Simulation summary

1. AlCuTi2 (space group P21/m, No. 11), [100] axis strained uniaxially by +1.2%: DFT-PBEsol D(E) averaged from about 0.2 eV below to about 0.2 eV above E_F 0.742 states/eV per atom, elastic strain energy 0.578 meV per atom, stress along the uniaxial loading direction (positive for tension) 1.399 GPa
2. Ni2AgSbTe4 (space group I-42m, No. 121): SevenNet-l3i5 (machine-learned potential) bulk modulus 59 GPa
3. Al3In3P4As2 (space group P3m1, No. 156), +3% equibiaxial strain in (0001): PBEsol+D3 electron band mass 0.08 mₑ
4. Eu2H3Cl (space group P-3m1, No. 164): M06-SX calculated VBM–CBM gap 1.11 eV
5. GaAgU (space group P63/mmc, No. 194): SevenNet-0 (machine-learned potential) G_VRH 27.26 GPa, aggregate Young's modulus Y (VRH) 72.00 GPa, C11 124.2 GPa, C12 75.84 GPa, C13 36.27 GPa, C33 84.30 GPa
6. Fe2TiScC (space group P4/mmm, No. 123): DFT (r2SCAN) (remark: doubtful: a missing or small moment may come from starting with too little spin, or none) volume per atom 12.4 Å³ per atom
7. Mg2PtAl (space group P63/mmc): AM05 D(E) averaged from about 0.2 eV below to about 0.2 eV above E_F 0.280 states/eV per atom
8. Ru8Pt (space group I4/mmm, No. 139): DFT-PBEsol D(E) averaged from about 0.2 eV below to about 0.2 eV above E_F 1.038 states/eV per atom, G_VRH 209.9 GPa, aggregate Young's modulus Y (VRH) 521.2 GPa, C11 642.5 GPa, C12 130.1 GPa, C13 235.1 GPa
9. Cu3AsSe4 (space group P-43m, No. 215), [001] axis strained uniaxially by -3%: DFT-PBEsol volume per atom 21.0 Å³ per atom
10. Te2Se (space group P63mc), -1.5% uniaxial strain along [0001]: HSE06+D3 electron band mass 0.12 mₑ
11. Al2Te3 (space group Imm2): DFT-PBEsol (remark: doubtful) electron band mass 0.39 mₑ
12. InAgAu2 (space group I4/mmm, No. 139): DFT (r2SCAN) ΔH_f -0.14 eV/atom
13. RhPtW6 (space group P4/mmm, No. 123), [001] axis strained uniaxially by -2%: DFT-PBEsol D(E) averaged from about 0.2 eV below to about 0.2 eV above E_F 0.896 states/eV per atom, elastic strain energy 3.258 meV per atom, stress along the uniaxial loading direction (positive for tension) -3.136 GPa
14. Co6TiTaSc4 (space group I4/mmm, No. 139): SevenNet-0 (machine-learned potential) G_VRH 29.40 GPa, aggregate Young's modulus Y (VRH) 82.36 GPa, C11 178.7 GPa, C12 112.8 GPa, C13 118.6 GPa, C33 189.0 GPa
15. Ag2MgSiO4 (space group I-4): DFT (r2SCAN) (remark: doubtful) direction-averaged hole mass m_h (harmonic mean) 2.391 mₑ
16. AgBGe4N4 (space group P-43m): DFT-PBEsol volume per atom 29.8 Å³ per atom
17. CdRh7 (space group Fm-3m, No. 225), using the Rh7In cell parameters: r2SCAN+SOC D(E) averaged from about 0.2 eV below to about 0.2 eV above E_F 1.143 states/eV per atom
18. SrO2 (space group Pnma, No. 62), (010) in-plane biaxial strain of +1.5%, no out-of-plane cell relaxation: DD-r2SCANH calculated VBM–CBM gap 6.32 eV
19. Bi3Hg4K (space group P4/mmm, No. 123), -4.5% equibiaxial strain in (001): DFT-PBEsol elastic strain energy 14.80 meV per atom, ⟨σ_∥⟩ (tension positive) -1.148 GPa
20. ordered HgS0.5Se0.5 (space group R3m, No. 160), R3m-ordered, unlike-pair fraction 12%: DFT-PBEsol ΔH_f -0.18 eV/atom
21. VAl8 (space group I4/mmm): DFT-PBEsol ρ_calc 3.156 g cm⁻³, ⟨d_NN⟩ 2.730 Å, lattice parameter a 8.598 Å, unit-cell parameter c 3.797 Å, average nearest-neighbor distance at the 12-coordinate V site 2.746 Å
22. CdSc2CSn (space group P4/mmm, No. 123): BLYP volume per atom 19.8 Å³ per atom
23. LaCeCu2Ge2 (space group P-6m2): DFT-PBEsol volume per atom 20.4 Å³ per atom
24. IrCoLa (space group Imma, No. 74), at 20 gigapascals: PBEsol+DMFT calculated VBM–CBM gap 0.00 eV
25. CdAg2SiS2Se2 (space group C2, No. 5): hybrid DFT (HSE06) volume per atom 24.1 Å³ per atom
26. Mo2Ta4C3 (space group P3m1, No. 156), using the Ta4Cr2C3 cell parameters: hybrid DFT (HSE06) bulk modulus 380 GPa
27. C28H20N2O2S2 (space group P21/c, No. 14), at 1.5 gigapascals: SCC-DFTB+LJ (tight binding) calculated smallest direct gap 1.372 eV
28. BiLuY (space group P4/nmm, No. 129): PET-OMAD-S (machine-learned potential) volume per atom 27.7 Å³ per atom
29. Mn2LaSiN (space group Cmcm, No. 63), [100] axis strained uniaxially by +0.75%: hybrid DFT (HSE06) (remark: doubtful: the k-points may have missed a band edge, or a crossing of bands) calculated smallest direct gap 0.201 eV
30. Mo5Ni4 (space group I4/mmm), -1% uniaxial strain along [110]: DFT-PBEsol D(E) averaged from about 0.2 eV below to about 0.2 eV above E_F 0.875 states/eV per atom, elastic strain energy 0.608 meV per atom, stress along the uniaxial loading direction (positive for tension) -1.562 GPa
31. Sc2Si4O11 (space group P-1, No. 2), at 3 gigapascals: rev-vdW-DF2 volume per atom 13.8 Å³ per atom
32. Ag4Mg2Ba (space group I4/mmm, No. 139): hybrid DFT (HSE06) calculated VBM–CBM gap 0.00 eV